Simulation summary

- CuAu-ordered InGaP2 [P-4m2]: GLLB-SC orientationally averaged effective hole mass (harmonic average) 0.219 m_0